Calculated properties

At the AM05 level, lutetium pyrosilicate [C2/m, #12] (remark: doubtful: it includes the strain energy of another functional's geometry) shows an E_form of -3.17 eV atom⁻¹.
At the PBE level, Mg₃S₄Zn [Pm-3m, #221] shows a calculated electronic gap between occupied and empty levels of 0.103 eV.
According to r²SCAN, the (010) face of Ge₂N₄Sn [P2₁/m, #11] (slab thickness = 6.4 Å) has a surface energy per unit area of 1.88 J/m2.
At the PBEsol level, O substituting for N (site 4 of 6) in AlInN₂ [Cm, #8] (1-in-18 replacement) shows an energy of substitution of -1.73 eV.
At the PW91 level, Ge₄Li₉ [P6₃/mmc, #194] shows a calculated energy band gap of 0.00 eV.
According to PBEsol, a (0001) thin film of potassium (thickness ~8 Å, Cs replacing the outermost K atoms) has a mean density of states in a window of roughly ±0.2 eV centred on EF of 1.234 states/eV per atom.
At the SevenNet-0 (machine-learned potential) level, InAlO3 [R3c] shows a G_VRH of 81.35 GPa, an E_VRH of 208.9 GPa, an elastic stiffness c11 of 325.4 GPa, an elastic stiffness c12 of 140.4 GPa, an elastic stiffness c13 of 86.78 GPa and an elastic stiffness c33 of 218.6 GPa.
According to optB88-vdW, a 2D sheet of MoPtS₃Se [Pm, #6] (layer count 2) has a calculated energy band gap of 0.17 eV.
At the HSE06 level, MgCd2O3 [P3m1] shows a calculated energy band gap of 1.61 eV.
According to WC, the (0001) face of hafnium carbide [P6₃/mmc, #194] (slab thickness = 9.3 Å) (remark: doubtful: it includes the strain energy of another functional's geometry) has a surface energy per unit area of 1.81 J/m2. When HfC (phase not stated) is measured, the mean surface energy is 2.13 J/m² (1723 K, multiphase equilibrium).
According to PW91, rock-salt zinc oxide has a calculated energy band gap of 0.82 eV. Experiment gives ZnO (wurtzite, P63mc) a band gap of 3.35 eV (300 K, direct).
At the PBE level, a (101) thin film of Al₂Cu (approximately 10 Å thick) shows a lattice parameter a of 6.063 Å, a cell length b of 7.791 Å, a mean NN distance of 2.518 Å and a height difference Δz between the highest and lowest atoms of 8.213 Å.
At the PBE level, Zn substituting for Al (site 2 of 2) in Al₂GaInO₆ [R3, #146] (1-in-8 replacement) (remark: doubtful: it includes the strain energy of another functional's geometry) shows an energy of substitution of 5.78 eV.
According to PBE0@PBE, the (010) face of niobium pentoxide [Pmmn, #59] (slab thickness = 12.9 Å) has a CBM depth below vacuum of 3.55 eV. Experimentally, Nb2O5 (phase not stated) has an electron affinity of 4.25 eV.
According to PBE, the (11-20) face of AgBrClNa [R3m, #160] (slab thickness = 4.1 Å) has a mean NN distance of 2.510 Å, a slab thickness d between the centres of the outermost atoms of 2.922 Å and a shortest nearest-neighbor distance of 2.420 Å.
According to PBE, the (001) face of GeSi₅W₃ [C2, #5] (slab thickness = 13.3 Å) (remark: doubtful: it includes the strain energy of another functional's geometry) has a surface energy per unit area of 1.95 J/m2.
At the PBE level, neutral antisite S on the Cu sublattice in sulvanite copper tantalum sulfide (32-atom simulation cell, with respect to the elemental phases) shows a formation enthalpy of 1.64 eV.
At the MACE-MPA-0 (machine-learned potential) level, AlIn₅N₆ [P31m, #157] shows a bulk modulus B of 123 GPa.
At the LDA level, the (11-20) face of Al₂AsP [R3m, #160] (slab thickness = 4.0 Å) shows a CBM depth below vacuum of 3.98 eV.
According to r²SCAN, Fe substituting for Ga (site 2 of 3) in As₄Ga₃In₂P [Cm, #8] (1-in-9 replacement) has a net spin magnetic moment per cell of 5 μB and a maximum site-projected spin moment of 3.585 μB.
At the HSE06@PBE level, Sb2Te3 [Pnma] shows a calculated min. direct gap of 0.778 eV.
At the SevenNet-0 (machine-learned potential) level, the (001) face of Mo₂W [Fmmm, #69] (slab thickness = 6.7 Å) shows a surface energy per unit area of 2.82 J/m2.
According to PBE, Zr2NbMoC4 [C2/m] has a shortest nearest-neighbor distance of 2.228 Å.
At the PBEsol level, Li8Cd4Sn3Pd [Pm-3m] shows a mean density of states in a window of roughly ±0.4 eV centred on EF of 0.300 states/eV per atom and a ΔH_mix relative to Li₂CdPd (Fm-3m) and Li₂CdSn (Fm-3m) of 13.93 meV/atom.
At the PBEsol level, the (110) surface of TiCo [Pm-3m] (10.4 Å film) shows a surface energy per unit area of 1.99 J/m2.
According to HSE06@PBE, the (11-20) face of Cd₃S₂Se [P3m1, #156] (slab thickness = 8.5 Å) has a CBM depth below vacuum of 4.20 eV.
At the Stillinger-Weber (force field) level, Cd₂SSe [R3m, #160] shows a volume of 26.2 Å3/atom.
According to rev-vdW-DF2, Sc substituting for Ti in MoS₂Te₂Ti [P3m1, #156] (1-in-4 replacement) has an energy of substitution of -0.48 eV.
According to BLYP, the (001) face of MnP-type platinum silicide (slab thickness = 11.8 Å) has a mean density of states in a window of roughly ±0.2 eV centred on EF of 0.281 states/eV per atom.
At the LDA level, the (110) face of Ge₄ScV [F222, #22] (slab thickness = 8.7 Å) shows a mean density of states in a window of roughly ±0.2 eV centred on EF of 0.696 states/eV per atom.
According to r²SCAN, the (001) face of sodium antimonite [C2/c, #15] (slab thickness = 8.7 Å) has a mean NN distance of 2.042 Å, a slab thickness d between the centres of the outermost atoms of 6.564 Å and a shortest nearest-neighbor distance of 1.902 Å.
At the r²SCAN level, the neutral Cu vacancy in 2H-copper indium oxide [P6₃/mmc, #194] (32 atoms/cell) shows a net spin magnetic moment per cell of 1 μB and a maximum site-projected spin moment of 0.135 μB.